Crystal; Space group; Theory; Energy of the lowest-lying plasmon mode for the most conducting or the mean polarization [eV]
PdGa3; P42/mnm; r²SCAN, for the best-conducting or the mean polarisation; 13.58